Simulation summary

Task: estimate the r²SCAN result for Ni2ScSi4Y (Amm2).
Answer: wavelength (dip in reflectance) 660 nm and reflectance (dip in reflectance) 47 %

Q: What does r²SCAN give for MnSb2Sc6 (P-62m)?
A: The wavelength (dip in reflectance) is 480 nm and the reflectance (dip in reflectance) is 34 %.

Q: What does r²SCAN give for IrRuV (Cmcm)?
A: The wavelength (dip in reflectance) is 690 nm and the reflectance (dip in reflectance) is 61 %.

Task: estimate the r²SCAN result for Ga5Ge2Y4 (P2/m).
Answer: wavelength (dip in reflectance) 550 nm and reflectance (dip in reflectance) 48 %

Task: estimate the r²SCAN result for Nb2Ru2Zn (Cmcm).
Answer: wavelength (dip in reflectance) 700 nm and reflectance (dip in reflectance) 55 %

Task: estimate the r²SCAN result for NS2Y3 (Immm).
Answer: wavelength (dip in reflectance) 430 nm and reflectance (dip in reflectance) 9 %

Q: What does r²SCAN give for VNiIrGa (I-4m2)?
A: The wavelength (dip in reflectance) is 690 nm and the reflectance (dip in reflectance) is 52 %.

Q: What does r²SCAN give for AsHoS (Pnma)?
A: The wavelength (dip in reflectance) is 420 nm and the reflectance (dip in reflectance) is 32 %.

Q: What does r²SCAN give for AgAl2BaMg (Imm2)?
A: The wavelength (dip in reflectance) is 410 nm and the reflectance (dip in reflectance) is 52 %.

Task: estimate the r²SCAN result for Zr2PdPt (Amm2).
Answer: wavelength (dip in reflectance) 400 nm and reflectance (dip in reflectance) 41 %

Q: What does r²SCAN give for CuGa4Pt (P4/mmm)?
A: The wavelength (dip in reflectance) is 460 nm and the reflectance (dip in reflectance) is 55 %.

Task: estimate the r²SCAN+rVV10 result for AsSTe2Y4 (P2/m).
Answer: wavelength (dip in reflectance) 410 nm and reflectance (dip in reflectance) 23 %

Q: What does r²SCAN give for Ag2BBaSe4 (I-42m)?
A: The wavelength (dip in reflectance) is 650 nm and the reflectance (dip in reflectance) is 11 %.

Task: estimate the r²SCAN result for HfZr2NiRh2Al3 (Amm2).
Answer: wavelength (dip in reflectance) 660 nm and reflectance (dip in reflectance) 55 %

Task: estimate the r²SCAN+rVV10 result for La6P2S3Te (C2/m).
Answer: wavelength (dip in reflectance) 650 nm and reflectance (dip in reflectance) 7 %

Q: What does r²SCAN give for AuGaInLa (F-43m)?
A: The wavelength (dip in reflectance) is 420 nm and the reflectance (dip in reflectance) is 48 %.